{"compound": "the reaction N2H4* → 2 NH2* on Ru(10-15) precovered with 1.8 (EtCp) per nm²", "system": "1.69 nm² cell", "method": "r²SCAN+rVV10//rev-vdW-DF2", "remark": "the same calculation in rev-vdW-DF2 missed its lab check on clean surfaces' barriers; the clean surface's cell may differ in width", "difference in gas-referenced transition-state energy between the covered and clean surfaces (covered − clean) [eV]": 0.50}